First-principles data

F1 Nb1 O2 in Cc, No. 9 was studied in r2SCAN, where its minimum Nb–O interatomic distance equals 1.83 Å and its minimum Nb–F interatomic distance equals 2.10 Å. Within r²SCAN+rVV10, In3 S2 Sb1 in Pmn21, No. 31 is found to have a minimum In–S interatomic distance of 2.57 Å and a minimum In–Sb interatomic distance of 2.89 Å. As2 Ba1 F12 in Pm-3m, No. 221 was studied in r2SCAN, where its minimum As–F interatomic distance equals 1.70 Å and its minimum Ba–F interatomic distance equals 2.75 Å. Within r²SCAN+rVV10, ZnSnSbAs in R3m is found to have a minimum Zn–As interatomic distance of 2.49 Å, a minimum Sn–As interatomic distance of 2.58 Å and a minimum Zn–Sb interatomic distance of 2.79 Å. Br6 Gd1 Na3 in P21/c, No. 14 was studied in r²SCAN+rVV10, where its minimum Gd–Br interatomic distance equals 2.80 Å and its minimum Na–Br interatomic distance equals 2.85 Å. Within r2SCAN, B1 S3 Sm1 in Pna21, No. 33 is found to have a minimum B–S interatomic distance of 1.80 Å and a minimum Sm–S interatomic distance of 2.86 Å. Within r2SCAN, O21 Tl2 V8 in C2/m, No. 12 is found to have a minimum V–O interatomic distance of 1.58 Å and a minimum Tl–O interatomic distance of 2.87 Å. Within r2SCAN, As2 Hg1 O6 in P-31m, No. 162 is found to have a minimum As–O interatomic distance of 1.84 Å and a minimum Hg–O interatomic distance of 2.38 Å. Within r2SCAN, Cu1 Pt1 Rh1 S4 in Imma, No. 74 is found to have a minimum Cu–S interatomic distance of 2.29 Å, a minimum Rh–S interatomic distance of 2.37 Å and a minimum Pt–S interatomic distance of 2.39 Å. WNi4 in I4/m was studied in r2SCAN, where its shortest Ni–Ni distance equals 2.51 Å and its minimum W–Ni interatomic distance equals 2.52 Å. Within r²SCAN+U, Mn(AsF6)2 in I-42d is found to have a minimum As–F interatomic distance of 1.69 Å and a minimum Mn–F interatomic distance of 2.15 Å. Within r2SCAN, ordered Ba0.75Ca0.25O in Amm2, No. 38 is found to have a minimum Ca–O interatomic distance of 2.24 Å and a minimum Ba–O interatomic distance of 2.66 Å. Ti5CN4 in R-3m was studied in r2SCAN, where its minimum Ti–N interatomic distance equals 2.11 Å and its minimum Ti–C interatomic distance equals 2.12 Å. Within r2SCAN, Cl1 O8 P1 Pr4 in Pmn21, No. 31 is found to have a minimum P–O interatomic distance of 1.54 Å, a minimum Pr–O interatomic distance of 2.35 Å and a minimum O–Cl interatomic distance of 2.99 Å. Within r2SCAN, ordered In0.5Ga0.5F3 in R-3, No. 148 is found to have a minimum Ga–F interatomic distance of 1.89 Å and a minimum In–F interatomic distance of 2.08 Å. Within r2SCAN, CsAuF6 in R-3 is found to have a minimum Au–F interatomic distance of 1.91 Å and a minimum Cs–F interatomic distance of 3.11 Å. As2 Ba1 O8 Zr1 in C2/m, No. 12 was studied in r2SCAN, where its minimum As–O interatomic distance equals 1.66 Å, its minimum Zr–O interatomic distance equals 2.04 Å and its minimum Ba–O interatomic distance equals 2.79 Å. Within r2SCAN, LiCaAlF6 in P-31c is found to have a minimum Al–F interatomic distance of 1.81 Å, a minimum Li–F interatomic distance of 1.99 Å and a minimum Ca–F interatomic distance of 2.28 Å. Within r2SCAN, Cu2InAlSe3S in P1 is found to have a minimum Cu–S interatomic distance of 2.27 Å, a minimum Al–S interatomic distance of 2.28 Å, a minimum Al–Se interatomic distance of 2.40 Å and a minimum In–S interatomic distance of 2.51 Å. Within r2SCAN, F3 K1 Pd1 in Pm-3m, No. 221 is found to have a minimum Pd–F interatomic distance of 2.13 Å and a minimum K–F interatomic distance of 3.02 Å. Within r²SCAN+rVV10, LiTi3Se6 in P-3m1 is found to have a minimum Ti–Se interatomic distance of 2.54 Å and a minimum Li–Se interatomic distance of 2.67 Å. Sb1 Sc3 Te3 in I4132, No. 214 was studied in r²SCAN+rVV10, where its minimum Sc–Te interatomic distance equals 2.91 Å and its minimum Sc–Sb interatomic distance equals 2.93 Å. Within r²SCAN+rVV10, In2 Te6 Zn3 in R3, No. 146 is found to have a minimum Zn–Te interatomic distance of 2.58 Å and a minimum In–Te interatomic distance of 2.79 Å. Within r2SCAN, Cr2 Ga1 Na1 O8 in C2/m, No. 12 is found to have a minimum Cr–O interatomic distance of 1.59 Å, a minimum Ga–O interatomic distance of 1.96 Å and a minimum Na–O interatomic distance of 2.42 Å.